Calculated properties

PBEsol at r²SCAN's lattice predicts that Si substituting for Al next to Si substituting for Al in AlAs (q = 0, point group Cs) (remark: the defect has a further local mode, which wasn't calculated) has a mean distance from Si to 4 As neighbours (for the defect's Si with the shorter distance to its nearest As, 64-site cell, one k-point) of 2.395 Å and a mean distance from Si to 3 As neighbours (for the defect's Si with the longer distance to its nearest As, 64-site cell, one k-point) of 2.406 Å.